First-principles data

compound & case & theory & remark & segregation energy from a substitutional site in bulk MoSi2 (negative if bound) (most stable site) [eV] \\
\hline
Mn substituting for Mo at the (103)[010] symmetric tilt grain boundary in C11b MoSi2 & one solute atom per 0.99 nm² & GGA-PBEsol & not checked against measurements & -0.17 \\